DFT results

GdMoO₄ [I4₁/amd]
functional: r²SCAN
net spin moment: 1.33 μB per atom

BeHgSi₂As₄ [I-4]
functional: HSE12s
remark: doubtful
CBM effective mass: 0.46 m_0

beta-Al₂TiO₅, biaxial ε_∥ = -2.4%, (001) plane
functional: r²SCAN
hole effective mass (harmonic mean over directions): 1.208 m_0
strain energy: 16.09 meV/atom
mean biaxial stress (tension positive): -10.51 GPa

Nb₂MoVS₈ [Pmm2]
functional: PBEsol+DMFT
largest persistent d-electron local moment in the paramagnet: 0.737 Bohr magnetons
maximum instantaneous local moment of a d shell: 1.893 Bohr magnetons
quasi-particle mass in units of the bare band mass: 1.450

La₂Ir₄GeSn₃ [P-4m2]
functional: r²SCAN
theoretical E_gap: 0.00 eV

TaMoN₂ [Pmma]
functional: TM
atomic volume: 10.3 Å³/atom

Rh₄Fe [R-3m], pressure: 4 GPa
functional: GGA-PBEsol
relative volume variation: -1.446 %

V2CoNi2Si4 [P3m1]
functional: SCAN
density of states within about 0.2 eV of the Fermi energy: 0.420 states/eV per atom
spin polarisation of the electronic states near the Fermi level: 50.12 %
maximum atom-resolved spin moment: 0.736 Bohr magnetons

Mn₃CuAl₄ [Pmmm]
functional: GGA-PBEsol
density of states within about 0.2 eV of the Fermi energy: 0.826 states/eV per atom
spin polarisation of the electronic states near the Fermi level: -49.52 %
maximum atom-resolved spin moment: 1.932 Bohr magnetons

RuCu₂O₅ [I4mm], biaxial ε_∥ = -1.6%, (001) plane
functional: rev-vdW-DF2
strain perpendicular to the (001) plane: 2.280 %

CH4N2O [P21212], at 1 GPa
functional: PET-MAD-S 1.6+D3(BJ) (machine-learned potential)
softest optical mode frequency at q = 0 (negative if unstable): 59.16 1/cm

ScCd₂Zn [Fm-3m]
functional: PET-MAD-S 1.6 (machine-learned potential)
E_form: -0.20 eV/atom